formula; space group; system; method; remark; electron work function [eV]
ScPd; Cmcm; (110) surface, 9.4 Å film; GGA-PBEsol; -; 2.82
(001) RuAs3 surface; P-1, No. 2; 19.3 Å film; HLE16; -; 5.83
MoIr8; -; (100)-oriented film, about 8 Å thick ({110} on the underlying cubic axes), with Pt for the outermost Ir; GGA-PBEsol; -; 5.32
(100) Au2Al surface; Pnma, No. 62; 10.2 Å film; SOGGA; -; 4.64
Ag2Sn; -; (100) film, about 7 Å thick, with In for the outermost Sn; HSE; doubtful; 3.90
(100) MnAuAg surface; I4mm, No. 107; 8.3 Å film; WC; -; 4.24
(001) NiAuSn4 surface; P21/c, No. 14; 13.2 Å film; GGA-PBEsol; -; 4.32
(10-10) TaMo2N3 surface; P-31m, No. 162; 4.3 Å film; GGA-PBEsol; -; 4.04
(11-20) AuCu surface; R-3m, No. 166; 12.7 Å film; BLYP; -; 4.16
Y2RhAl4Ge2; I4/mmm; (100) surface, 8.3 Å film; N12; -; 3.73
(110) ordered Ta0.5Nb0.5W surface; Fm-3m, No. 225; 9.1 Å film; r²SCAN; -; 4.78
CrRh2; I4/mmm; (001) surface, 11.0 Å film; r²SCAN; -; 4.56
LaAs2; P21/c; (010) surface, 13.7 Å film; GGA-PBEsol; doubtful; 3.47
(110) ordered Ba0.5Ca0.5Au surface; Fm-3m, No. 225; 8.0 Å film; GGA-PBEsol; -; 2.61
(001) Hf5Ru6Sn surface; Immm, No. 71; 6.8 Å film; N12; -; 4.20
(110) MnAl surface; Pm-3m, No. 221; 10.3 Å film; mBEEF; -; 4.59